amorphous HfOF2, reaction Hf(NMe2)3* + F* + Ga(NMe2)3(g) → Hf(NMe2)4* + GaF(NMe2)2(g) at a top Hf atom (originally bonded to 6 F), 1.39 nm² cell by ωB97M-V//r2SCAN+rVV10 (remark: not checked against measurements; one site of one small amorphous model) => reaction energy of the ligand's uptake 0.81 eV
unsupported 6-cation-layer HfO2 (001) slab cleaved from the antipolar Pbca phase, Miller indices referred to a 10.0 × 5.2 × 5.0 Å cell, under +3% biaxial strain, clean surfaces by LDA on r2SCAN+rVV10 geometries (remark: not checked against measurements; it may have no barrier to the lower form; only metastable) => surface energy (mean of both faces, relative to the equally strained crystal) 1.9 J/m², energy relative to the bulk monoclinic (P21/c) phase without strain 700.8 meV per cation, magnitude of the difference between its faces' vacuum levels 0.00 eV
the reaction Hf(NH3)Cl4* → HfCl4* + NH3* on Hf/N-terminated HfN(100) by r2SCAN+rVV10//rev-vdW-DF2 (remark: this method puts whole depositions too far uphill) => reaction energy (each species adsorbed separately) 0.12 eV
Ir(111)-(2×2)-O (θ = 1/4, fcc sites), F atom (bonded to C; one of 5 alike) of intact adsorbed hexafluorobutadiene, surface concentration Γ = 0.98 nm⁻² by r2SCAN ΔSCF on r2SCAN+rVV10 geometries (remark: not checked against measurements; at best metastable, as a reacted form is lower; a bond of the surface opens) => core-level F 1s binding-energy shift (relative to F bonded to C in gaseous C4F6, a mean over 5 such atoms, after adding the adsorbate-free surface's work function) -2.66 eV, initial-state part of the F 1s shift (relative to F bonded to C in gaseous C4F6, a mean over 5 such atoms, after adding the adsorbate-free surface's work function) -0.64 eV, final-state (screening) part of the F 1s shift (relative to F bonded to C in gaseous C4F6, a mean over 5 such atoms, after adding the adsorbate-free surface's work function) -2.02 eV